Calculated properties

| Formula | Case | Theory | Remark | Result |
|---|---|---|---|---|
| corundum (alumina) | F_O–Ca_Al complex, ground-state structure at each charge state q | r2SCAN | not checked against measurements | Ω_rel at q = 0 12.6 Å^3; rate of change of formation energy with (001) in-plane biaxial tensile strain at charge 0 -382 meV/%; strain sensitivity of the defect formation energy under [100] uniaxial tensile stress, signed minimum over orientations (q = 0) -152 meV/%; dE_f/dε for uniaxial stress ∥ [100] (ε > 0 in tension, q = 0, max. over orientations) -109 meV/% |
| WC-type tantalum nitride | V_N–As_N complex, most stable configuration on the diffusion path | PBEsol | a rival form or path lies close; a doubtful electronic state; not checked against measurements | defect relaxation volume 13.4 Å^3 |